Computed values

Within r²SCAN, GaPtRh2Sc4 (space group R-3m) is found to have a states at the Fermi level per eV per atom of its element (Sc 3d) of 0.34, a states at the Fermi level per eV per atom of its element (Rh 4d) of 0.51, a states at the Fermi level per eV per atom of its element (Pt 5d) of 0.23, a states at the Fermi level per eV per atom of its element (Ga 4s) of 0.061 and a states at the Fermi level per eV per atom of its element (Ga 4p) of 0.45.

Within r²SCAN, RhRu2U (space group P4/mmm) is found to have a mean Bader basin volume (U) of 16.4 Å³, a mean Bader basin volume (Ru) of 15.3 Å³ and a mean Bader basin volume (Rh) of 15.5 Å³.